When FeMg$_6$Ge$_2$ (P$\bar{6}$2m) (-1.5% (11$\bar{2}$0) biaxial strain) is calculated with r2SCAN meta-GGA, the a is 7.780 Å, the c is 3.105 Å, the ρ is 3.498 g/cm³, the ⟨d$_{NN}$⟩ is 2.779 Å, the shortest center-to-vertex distance in the Mg coordination polyhedron is 2.689 Å and the distance from Mg to its farthest first-shell neighbor is 3.158 Å.
When SnGe$_{12}$Si (R3m) (at 2 GPa) is calculated with r2SCAN meta-GGA, the a is 4.012 Å, the c is 68.84 Å, the ρ is 5.286 g/cm³, the ⟨d$_{NN}$⟩ is 2.436 Å, the shortest center-to-vertex distance in the Ge coordination polyhedron is 2.385 Å and the distance from Ge to its farthest first-shell neighbor is 2.618 Å.
We ran HSE06 hybrid DFT on PtSeO$_4$ (Cmcm) and found that its a is 6.511 Å, its lattice parameter b is 6.905 Å, its c is 6.362 Å, its ρ is 7.850 g/cm³, its ⟨d$_{NN}$⟩ is 1.844 Å and its shortest center-to-vertex distance in the O coordination polyhedron is 1.682 Å.
When Hf$_3$TiP$_4$ (P$\bar{6}$m2) is calculated with r2SCAN meta-GGA, the a is 3.624 Å, the c is 24.33 Å, the ρ is 8.487 g/cm³, the ⟨d$_{NN}$⟩ is 2.552 Å and the closest interatomic contact involving titanium is 2.461 Å.
We ran r2SCAN meta-GGA on V3Cr3Ge2 (R32) (+0.8% biaxial strain in the (0001) plane) and found that its a is 6.598 Å, its c is 7.981 Å, its ρ is 7.518 g/cm³, its ⟨d$_{NN}$⟩ is 2.388 Å, its shortest center-to-vertex distance in the Cr coordination polyhedron is 2.323 Å and its distance from Cr to its farthest first-shell neighbor is 2.873 Å.
When Y$_3$TaO$_7$ (Cmcm) (-3% (010) biaxial strain) is calculated with r2SCAN meta-GGA, the a is 7.187 Å, the lattice parameter b is 10.72 Å, the c is 7.247 Å, the ρ is 6.657 g/cm³, the ⟨d$_{NN}$⟩ is 2.074 Å and the shortest center-to-vertex distance in the Ta coordination polyhedron is 1.964 Å.
We ran HSE06 hybrid DFT on MgZn$_2$Te$_3$ (Cc) and found that its a is 7.651 Å, its lattice parameter b is 13.28 Å, its c is 7.638 Å, its ρ is 4.878 g/cm³, its ⟨d$_{NN}$⟩ is 2.681 Å and its conventional unit cell angle β is 109.3 deg.
We ran r2SCAN meta-GGA on AgPtAu$_6$ (I4/mmm) (+0.75% (110) biaxial strain) and found that its a is 4.147 Å, its c is 16.08 Å, its ρ is 17.84 g/cm³, its ⟨d$_{NN}$⟩ is 2.868 Å, its shortest center-to-vertex distance in the Ag coordination polyhedron is 2.858 Å and its distance from Ag to its farthest first-shell neighbor is 2.960 Å.